Simulation summary

According to r2SCAN, MoW2Nb (F-43m) (remark: metallic, and in good metals electrons carry most of the heat) has a carrier thermal conductivity at room temperature according to the Wiedemann–Franz law of 140 W m⁻¹ K⁻¹, a K/μ of 2.26, a speed of sound (longitudinal) of 5.52 km s⁻¹, a transverse sound velocity of 2.91 km s⁻¹, a mean sound speed of 3.26 km s⁻¹, a Debye temperature of 383 K and a κ_min of 0.98 W m⁻¹ K⁻¹.
According to r2SCAN, Rh4Zr3As4 (Pm) has a Zr-4d N(E_F) per eV per Zr atom of 0.80, a Rh-4d N(E_F) per eV per Rh atom of 0.73, an As-4s N(E_F) per eV per As atom of 0.023 and an As-4p N(E_F) per eV per As atom of 0.31.